First-principles data

| Formula | Functional | Result |
|---|---|---|
| cleavage of hydrogen from surface-bound CH3CHCH, with CH2CHCH and H both staying adsorbed, on TaSi2(10-12) terminated by silicon | rev-vdW-DF2 | breaking C-H bond distance at the TS 1.68 angstrom; absolute value of the transition-state imaginary frequency, frozen slab 775 cm⁻¹; net QTAIM charge on the adsorbate in the transition state -1.23 e; ΔZPE‡ (forward) -0.17 eV |
| conversion of adsorbed CH2C(C)CH2 and adsorbed oxygen into adsorbed CH2C(C)CH and adsorbed OH on Ru(0001) | rev-vdW-DF2 | breaking C-H bond distance at the TS 1.49 angstrom; H-O bond length in the transition state (forming bond) 1.17 angstrom; absolute value of the transition-state imaginary frequency, frozen slab 1323 cm⁻¹; net QTAIM charge on the adsorbate in the transition state -1.38 e; ΔZPE‡ (forward) -0.16 eV |
| elementary step CH3CH2CH2* → CH3CH2CH* + H* on the Al-terminated (110) surface of γ-TiAl | rev-vdW-DF2 | breaking C-H bond distance at the TS 1.50 angstrom; absolute value of the transition-state imaginary frequency, frozen slab 994 cm⁻¹; net QTAIM charge on the adsorbate in the transition state -1.50 e; ΔZPE‡ (forward) -0.20 eV |
| bond scission of adsorbed CH3O that gives HCHO* and H* on copper (111) | rev-vdW-DF2 | breaking C-H bond distance at the TS 1.62 angstrom; absolute value of the transition-state imaginary frequency, frozen slab 810 cm⁻¹; net QTAIM charge on the adsorbate in the transition state -0.50 e; ΔZPE‡ (forward) -0.21 eV |